* Ge8Si7C (Cm), at 4 GPa: PBE density of states within about 0.4 eV of the Fermi energy 0.076 states/eV per atom
* TiCoRu3Si10 (R3m, rhombohedral), using the TiCoNi3Si10 cell parameters: PBE density of states within about 0.4 eV of the Fermi energy 0.451 states/eV per atom
* NbMo3Se8 (Pm, monoclinic): r²SCAN+rVV10 density of states within about 0.4 eV of the Fermi energy 0.319 states/eV per atom
* Ni4B3 (C2/c), +3% biaxial strain in the (100) plane: PBEsol density of states within about 0.4 eV of the Fermi energy 0.444 states/eV per atom
* Y3Ni6Si2 (Im-3m, cubic): PW91 (remark: doubtful: the average over energy may be far from the value at the Fermi level itself, and can even change the other way) density of states within about 0.4 eV of the Fermi energy 0.766 states/eV per atom
* Au2HgPb (P-6m2), at 0.5 GPa: rSCAN density of states within about 0.4 eV of the Fermi energy 0.339 states/eV per atom
* Sc2TeSe (P3m1, trigonal), -0.75% [1-100] uniaxial strain: PBE+D3(BJ) density of states within about 0.4 eV of the Fermi energy 0.592 states/eV per atom, total energy per atom referenced to zero strain 0.347 meV per atom, applied uniaxial stress (σ > 0 for tension) -0.579 GPa
* Sr3Nb2TiO9 (P-3m1), -0.75% uniaxial strain along [0001]: PBEsol density of states within about 0.4 eV of the Fermi energy 0.216 states/eV per atom, total energy per atom referenced to zero strain 0.504 meV per atom, applied uniaxial stress (σ > 0 for tension) -1.544 GPa
* Ta5W5N12 (P321): r²SCAN+rVV10 density of states within about 0.4 eV of the Fermi energy 0.344 states/eV per atom
* Cu2NiTi3S8 (R-3m), -1.6% biaxial strain in the (0001) plane: LDA density of states within about 0.4 eV of the Fermi energy 0.481 states/eV per atom, maximum local spin moment 0.001 μ_B
* WFe2B3 (C2/m, monoclinic): PBE density of states within about 0.4 eV of the Fermi energy 0.659 states/eV per atom, electron spin polarization in an energy window around E_F -23.90 %, maximum local spin moment 1.514 μ_B, energy relative to the Amm2 ordering 15.10 meV per atom
* LuFeO3 (P6_3cm, hexagonal), -1.6% [0001] uniaxial strain: PBE (remark: doubtful) density of states within about 0.4 eV of the Fermi energy 0.522 states/eV per atom, electron spin polarization in an energy window around E_F -12.01 %
* FeB-type TiSi: r²SCAN density of states within about 0.4 eV of the Fermi energy 0.358 states/eV per atom
* TiTaGeSi3 (C222), -3% biaxial strain in the (010) plane: PBEsol density of states within about 0.4 eV of the Fermi energy 0.283 states/eV per atom, total energy per atom referenced to zero strain 42.51 meV per atom, mean in-plane normal stress in the tension-positive convention -16.60 GPa
* TaWN2 (P-6, hexagonal), using the TaNbN2 cell parameters: optB88-vdW density of states within about 0.4 eV of the Fermi energy 0.486 states/eV per atom
* NbCr4MoC6 (P-6m2, hexagonal), using the NbW4MoC6 cell parameters: PBEsol density of states within about 0.4 eV of the Fermi energy 0.518 states/eV per atom
* Hf5ZrN6 (P-6m2, hexagonal), biaxially strained by -3.6% in the (11-20) plane: r²SCAN density of states within about 0.4 eV of the Fermi energy 0.200 states/eV per atom
* NbMoAl10 (R-3, rhombohedral), -3% [0001] uniaxial strain, lateral dimensions fixed: PBE density of states within about 0.4 eV of the Fermi energy 0.201 states/eV per atom
* MoPt2Si3 (Pmc21), -1.5% uniaxial strain along [001]: PBE density of states within about 0.4 eV of the Fermi energy 0.199 states/eV per atom
* NbSSe (P3m1, trigonal): GFN1-xTB (tight binding) density of states within about 0.4 eV of the Fermi energy 1.035 states/eV per atom
* Y2C3 (I-43d), +2.25% biaxial strain in the (001) plane, other dimensions held: LAK density of states within about 0.4 eV of the Fermi energy 0.317 states/eV per atom
* WMo2N3 (C2/m, monoclinic), +4.5% [001]/[010] shear strain: PBE density of states within about 0.4 eV of the Fermi energy 0.470 states/eV per atom, total energy per atom referenced to zero strain 14.68 meV per atom, shear stress τ 10.22 GPa
* VSi (Amm2, orthorhombic): PBEsol density of states within about 0.4 eV of the Fermi energy 0.636 states/eV per atom
* LiMnSeTe (Cm, monoclinic), +3% [100] uniaxial strain: PBE density of states within about 0.4 eV of the Fermi energy 0.221 states/eV per atom, maximum local spin moment 4.316 μ_B